Calculated properties

| Crystal | Space group | System | Functional | E_vac − E_VBM [eV] | measured |
|---|---|---|---|---|---|
| monoclinic Cu2InGaTe2Se2 | C2 | (11-1) surface, outermost layer Se, subsurface In, from the bulk band edges | r²SCAN+rVV10 | 5.09 | - |
| O3-NaCrO2 | - | (10-11) surface, outermost layer a half-occupied layer of Na, subsurface O, from the bulk band edges | r²SCAN+U | 3.72 | - |
| rhombohedral SnS2 | R-3m | (0001) surface, outermost layer S, subsurface Sn, from the bulk band edges | hybrid DFT (HSE06) | 7.31 | SnS2 (P-3m1): ionisation energy = 6.54 eV |
| monoclinic InPO4·2H2O | P2_1/c | (010) surface, outermost layer H (out of OH2), subsurface a half-occupied layer of O, OH (out of OH2) and PO, from the bulk band edges | DFT (r2SCAN) | 7.82 | - |